Simulation summary

crystal & symmetry & functional & remark & result \\
\hline
Cs2PdF3Cl & #38 & r²SCAN & doubtful: two programs disagree under PBEsol & directional harmonic mean hole mass ⟨1/mh*⟩⁻¹ 3.125 m_e \\
ZnGeN2 & #166 & r²SCAN & - & directional harmonic mean hole mass ⟨1/mh*⟩⁻¹ 0.626 m_e \\
Y2Se3 (yttrium selenide) & #12 & GGA-PBEsol & - & directional harmonic mean hole mass ⟨1/mh*⟩⁻¹ 0.460 m_e; G_VRH 28.82 GPa; Young's modulus E in the Hill approximation 70.97 GPa; Poisson's ratio from the Hill-averaged bulk and shear moduli 0.231; polycrystalline longitudinal elastic wave velocity vl 4.075 km/s \\
MgCdZn2O4 & I-4m2 & PBEsol+D3(BJ) & doubtful: the gap is so narrow that the bands may be inverted & directional harmonic mean hole mass ⟨1/mh*⟩⁻¹ 0.668 m_e \\
Pb2Zn2Se3Te & #160 & mTASK & - & directional harmonic mean hole mass ⟨1/mh*⟩⁻¹ 0.615 m_e \\
Bi4Te4SeS & #10 & HSE06+D3(BJ) & - & directional harmonic mean hole mass ⟨1/mh*⟩⁻¹ 0.086 m_e; G_VRH 27.50 GPa; Young's modulus E in the Hill approximation 68.09 GPa; ω_max(Γ) of the simulation cell 192.3 1/cm; mixing energy relative to Bi2Te2Se and Bi2Te2S in the R-3m structure 2.440 meV per atom; Poisson's ratio from the Hill-averaged bulk and shear moduli 0.238 \\
Ca2La2O2S3 & C2/m & vdW-DF & - & directional harmonic mean hole mass ⟨1/mh*⟩⁻¹ 1.069 m_e \\
Y2InSbO7 & #40 & HLE17 & - & directional harmonic mean hole mass ⟨1/mh*⟩⁻¹ 2.279 m_e \\
PbCd2SSe2 & #164 & optB88-vdW & doubtful: the gap is so narrow that the bands may be inverted & directional harmonic mean hole mass ⟨1/mh*⟩⁻¹ 0.510 m_e \\
BaSr2CoSi2O8 & #164 & r²SCAN & doubtful & directional harmonic mean hole mass ⟨1/mh*⟩⁻¹ 4.156 m_e \\
BeNa2SiSe4 & I-4 & r²SCAN+D4 & - & directional harmonic mean hole mass ⟨1/mh*⟩⁻¹ 0.551 m_e \\
B6N2P2SbAs & #1 & DFT-LDA & - & directional harmonic mean hole mass ⟨1/mh*⟩⁻¹ 0.445 m_e \\
Rb2SnCl2Br4 & #12 & r²SCAN & doubtful & directional harmonic mean hole mass ⟨1/mh*⟩⁻¹ 1.184 m_e \\
CsNa2CuO2 (cesium sodium copper oxide) & #139 & optB88-vdW & doubtful & directional harmonic mean hole mass ⟨1/mh*⟩⁻¹ 2.769 m_e \\
In2Ga2AlAs3P2 & #8 & r²SCAN+D3(BJ) & - & directional harmonic mean hole mass ⟨1/mh*⟩⁻¹ 0.182 m_e; mixing energy relative to In2Ga2AlP5 and In2Ga2AlAs5 in the Imm2 structure 6.421 meV per atom \\
CdHg2BeTe4 (cadmium mercury beryllium telluride) & #82 & SG4 & - & directional harmonic mean hole mass ⟨1/mh*⟩⁻¹ 0.115 m_e \\